Crystal  Symmetry  Functional  Excess enthalpy over a mechanical mixture of I$\bar{4}$ ZnInAlS$_{4}$ and I$\bar{4}$ ZnInAlSe$_{4}$ [meV per atom]
ZnInAlSe$_{2}$S$_{2}$  #5  r²SCAN+rVV10  4.015